VCrC [P21/c] by r2SCAN -> C46 5.4 GPa
Ba2IrIn6 [No. 164] by r2SCAN (remark: elastically unstable) -> C11 34.0 GPa, C12 30.0 GPa, C13 39.2 GPa, C33 81.4 GPa, C44 15.7 GPa, C14 -11.4 GPa
C7H6ClNS [No. 2] by r2SCAN+rVV10 -> C11 16.2 GPa, C12 6.9 GPa, C13 7.7 GPa, C22 25.6 GPa, C23 5.9 GPa, C33 42.7 GPa
Co2Si3P [No. 115] by r2SCAN -> C11 282 GPa, C12 107 GPa, C13 148 GPa, C33 232 GPa, C44 88.6 GPa, C66 41.5 GPa
Sr3GaSb3 [No. 14] by r2SCAN+rVV10 -> C44 24.0 GPa, C55 26.4 GPa, C66 26.7 GPa, C15 -1.4 GPa, C25 5.0 GPa, C35 -6.6 GPa
FeAl2 [No. 62] by r2SCAN -> C44 54.5 GPa, C55 63.3 GPa, C66 108 GPa
AgTaO2(SeO3) [Pbcm] by r2SCAN -> C44 49.2 GPa, C55 36.4 GPa, C66 15.8 GPa
Sc3MgCu4 [No. 166] by r2SCAN -> C11 161 GPa, C12 58.7 GPa, C13 52.0 GPa, C33 167 GPa, C44 41.5 GPa, C14 -8.8 GPa
Li5TaO5 [C2/c] by r2SCAN -> C11 186 GPa, C12 61.5 GPa, C13 30.0 GPa, C22 111 GPa, C23 61.8 GPa, C33 142 GPa
Cr3Si-type Nb3Sb by r2SCAN -> C11 331 GPa, C12 105 GPa, C44 72.9 GPa
Y4Ni3Ge [Pmm2] by r2SCAN -> C44 30.5 GPa, C55 21.5 GPa, C66 40.1 GPa
Na3WO4Cl [No. 129] by r2SCAN -> C11 79.2 GPa, C12 21.4 GPa, C13 22.2 GPa, C33 70.2 GPa, C44 21.3 GPa, C66 24.4 GPa
V6GaAl [Amm2] by r2SCAN -> C44 88.4 GPa, C55 61.8 GPa, C66 98.3 GPa
YAu2 [No. 139] by r2SCAN -> C11 137 GPa, C12 87.7 GPa, C13 80.9 GPa, C33 210 GPa, C44 31.2 GPa, C66 71.7 GPa
Dy3WO6(BO3) [No. 173] by r2SCAN -> C11 231 GPa, C12 89.7 GPa, C13 86.6 GPa, C33 254 GPa, C44 60.3 GPa
Zr2ON2 [P1] by r2SCAN -> C11 349 GPa, C12 143 GPa, C13 145 GPa, C22 350 GPa, C23 148 GPa, C33 346 GPa
Y4Ni2InGe4 [C2/m] by r2SCAN -> C46 6.1 GPa
LaScCu2Sn2 [No. 164] by r2SCAN -> C11 170 GPa, C12 57.5 GPa, C13 44.0 GPa, C33 117 GPa, C44 51.3 GPa, C14 17.4 GPa
SrCr10O15 [Cmce] by r2SCAN+U -> C11 281 GPa, C12 117 GPa, C13 117 GPa, C22 270 GPa, C23 127 GPa, C33 289 GPa
CoPd2Pt5 [No. 139] by r2SCAN -> C11 312 GPa, C12 206 GPa, C13 188 GPa, C33 311 GPa, C44 92.5 GPa, C66 114 GPa
As2Se2S [No. 2] by r2SCAN+rVV10 -> C44 3.4 GPa, C55 1.4 GPa, C66 17.6 GPa, C14 -0.3 GPa, C15 -0.1 GPa, C16 -0.4 GPa
C14H20O4 [P-1] by r2SCAN+rVV10 -> C24 0.4 GPa, C25 0.0 GPa, C26 -4.0 GPa, C34 -0.7 GPa, C35 -1.2 GPa, C36 2.9 GPa
La2YRhO6 [No. 14] by r2SCAN -> C44 61.5 GPa, C55 44.7 GPa, C66 97.9 GPa, C15 -4.9 GPa, C25 -0.8 GPa, C35 2.2 GPa
NbPd2Al3 [No. 123] by r2SCAN -> C11 251 GPa, C12 105 GPa, C13 147 GPa, C33 193 GPa, C44 105 GPa, C66 63.8 GPa
Ti4FeZn [No. 123] by r2SCAN -> C11 258 GPa, C12 68.2 GPa, C13 107 GPa, C33 174 GPa, C44 86.9 GPa, C66 46.9 GPa
diantimony tritelluride (Sb2Te3) [No. 12] by r2SCAN+rVV10 -> C11 41.5 GPa, C12 7.8 GPa, C13 11.6 GPa, C22 74.3 GPa, C23 24.2 GPa, C33 40.1 GPa
Cd2Ge2As3P [C2] by r2SCAN+rVV10 -> C44 41.9 GPa, C55 27.5 GPa, C66 45.1 GPa, C15 -13.9 GPa, C25 1.4 GPa, C35 9.2 GPa
La2AgMnSe5 [No. 63] by r2SCAN -> C11 105 GPa, C12 52.3 GPa, C13 39.6 GPa, C22 113 GPa, C23 49.0 GPa, C33 99.9 GPa
K3NaV2O7 [No. 12] by r2SCAN -> C46 -0.3 GPa
CaPdAuBi [No. 216] by r2SCAN (remark: elastically unstable) -> C11 76.2 GPa, C12 79.0 GPa, C44 31.8 GPa
C14H11N5 [No. 2] by r2SCAN+rVV10 -> C44 8.2 GPa, C55 6.4 GPa, C66 7.2 GPa, C14 2.5 GPa, C15 -0.2 GPa, C16 -5.2 GPa
BiZn2ScO6 [No. 146] by r2SCAN -> C15 3.0 GPa